- NiVO$_4$ (nickel vanadium oxide) (No. 12): r2SCAN+U (remark: without LO-TO splitting) top zone-centre optical mode 974 cm^-1
- Ba2MnS3 (Pnma), at 300 K: r2SCAN+rVV10 ω at 50% κ$_{ph}$ accumulation (100 nm grains) 50 cm^-1, ω at 90% κ$_{ph}$ accumulation (100 nm grains) 119 cm^-1
- KScO$_2$ (potassium scandium oxide) (No. 166), at T = 600 K: r²SCAN cubic anharmonicity of the forces at classical thermal amplitudes as a percentage of the harmonic term 22, % of heat-carrying phonon scattering from 4ph processes 13, percentage contribution of tunneling to thermal conductivity 7
- double perovskite TiMgNd$_2$O$_6$: HSE optical permittivity ε$_{opt}$ 4.38, refractive index 2.09, linear birefringence 0.040, reflectance R (hν < E$_g$) 0.125, α$_{el}$ 15.1 Å³ per formula unit
- MnRhTiS$_4$ (manganese rhodium titanium sulfide) (No. 8): r²SCAN high-frequency edge of the phonon DOS 407 cm^-1, DOS-weighted average phonon frequency ω$_{av}$ 217 cm^-1, Debye temperature from the mean phonon frequency 417 K, max. phononic bandgap width 21 cm^-1, ZPVE 40.4 meV/atom, constant-volume specific heat capacity at 298 K 0.472 J/g·K
- Rb2Li5B7O14 (Ama2): r²SCAN maximum longitudinal piezoelectric stress coefficient 0.51 C/m², effective d$_{33}$ along the optimum direction 3.1 pC/N, maximum shear piezoelectric coefficient d 4.2 pC/N, magnitude of the hydrostatic piezoelectric coefficient d$_h$ 0.3 pC/N, effective g$_{33}$ along the optimum direction 54.2 mV m/N, maximum k_t² 2.5 %
- CaZn$_7$O$_8$ (calcium zinc oxide) (No. 156): r2SCAN + spin-orbit coupling electrical conductivity per relaxation time σ/τ of the undoped material at 900 K 0.00076 ×10¹⁸ per Ω m s
- Nb$_5$Pd$_4$P$_4$ (niobium palladium phosphide) (No. 87): r²SCAN ρ (I ∥ a) at 300 K 71 μΩ-cm, resistivity parallel to c at 300 K 67 μΩ-cm
- Ca2AgRuO6 (R3): r²SCAN average phonon frequency of the Ag atoms 148 cm^-1, average phonon frequency of the Ca atoms 207 cm^-1, average phonon frequency of the Ru atoms 234 cm^-1, average phonon frequency of the O atoms 385 cm^-1
- BaCaCr$_2$O$_8$ (barium calcium chromium oxide) (No. 164): r²SCAN (remark: has imaginary modes; without LO-TO splitting) top zone-centre optical mode 986 cm^-1
- WSe2 (P63mc): r²SCAN n$_o$ 3.791, refractive index for light polarized along the c axis 2.469; vs lab value: WSe2 (2H, P63/mmc): refractive index = 4.35 (single crystal, in the basal plane, 298 K, long-wavelength limit, interference fringes); WSe2 (P63/mmc): refractive index = 4.5
- AlGeSe (No. 166): HSE06 + spin-orbit coupling intrinsic carrier concentration at 600 K 3.4e+14 cm^-3, intrinsic carrier concentration at 900 K 3.7e+16 cm^-3
- KHoC$_2$O$_6$ (No. 15): r²SCAN (remark: without LO-TO splitting) top zone-centre optical mode 1537 cm^-1
- Bi$_2$TmO$_4$Br (No. 123), at T = 300 K: r²SCAN frequency at which the normalised accumulated lattice thermal conductivity reaches 50% 58 cm^-1, frequency at which the normalised accumulated lattice thermal conductivity reaches 90% 294 cm^-1
- Pr4Si3S12 (R3c), at 600 K: r²SCAN median mean free path of heat-carrying phonons 2.3 nm, median velocity of the phonons responsible for heat conduction 1.6 km/s, median lifetime of the phonons responsible for heat conduction 1.5 ps
- Mg$_6$SiO$_8$ (No. 225), electrons in the conduction band: HSE06 + spin-orbit coupling thermopower at 600 K for a doping level of 1e+18 cm⁻³ -462 μV K⁻¹, thermopower at 600 K for a doping level of 1e+19 cm⁻³ -267 μV K⁻¹, thermopower at 600 K for a doping level of 1e+20 cm⁻³ -102 μV K⁻¹